First-principles data

At the GGA-PBEsol level, Be₃SeTe₅Zn₃ [P3m1, #156] shows a directionally averaged hole effective mass (harmonic mean) of 0.323 m₀, a Hill shear modulus of 30.93 GPa, an aggregate Young's modulus Y (VRH) of 78.51 GPa, a C11 of 99.11 GPa and a C12 of 37.06 GPa. According to r2SCAN+D4, Cd₂InN₄P [Pmn2₁, #31] has a directionally averaged hole effective mass (harmonic mean) of 1.085 m₀. According to N12, AlMgPb₂Y [P3m1, #156] has an average volume per atom of 26.6 A^3/atom. At the LDA level, SSeTe₄Zr₂ [Pm, #6] (remark: doubtful: it includes the strain energy of another functional's geometry) shows an E_f of -0.88 eV atom⁻¹. According to PBEsol+SOC, Fe₃V₄W [Im-3m, #229] (remark: doubtful: it includes the strain energy of another functional's geometry) has an alloy formation enthalpy from the Pm-3m parent compounds VW and VFe of 29.97 meV/atom. At the GGA-PBEsol level, Ba₂Bi₂S₅ [C2/m, #12] shows an average volume per atom of 29.4 A^3/atom. At the mBEEF level, Cu₂HfSe₄Zn [I-4, #82] shows an average electron effective mass of 0.56 m₀. At the SevenNet-0+D3(BJ) (machine-learned potential) level, Cl₄NaOTa [C2, #5] shows a softest optical mode frequency at q = 0 (negative if unstable) of 27.09 cm-1.